First-principles data

crystal; symmetry; case; theory; volume [Å³ per atom]
Sc4InN5; C2/m, No. 12; -; PET-OMAD-S (machine-learned potential); 11
AlBN2; P-6m2, No. 187; -; rev-vdW-DF2; 11
GeSi3O8; C2, No. 5; -0.8% [010] uniaxial strain; r2SCAN; 14
bismuth monophosphide (BiP); F-43m, No. 216; -; r2SCAN; 34
Hf3Zr3N4; Cm; +2% uniaxial strain along [001]; PBEsol; 14
Ta2VMoP4; Pm, No. 6; -1% [010] uniaxial strain; PET-OMAD-S (machine-learned potential); 15
OsGe; P2_13, No. 198; -; PBEsol; 15
KLaHf2O6; P4/mmm, No. 123; P = 1.5 GPa; r²SCAN+D3(BJ)-ATM; 14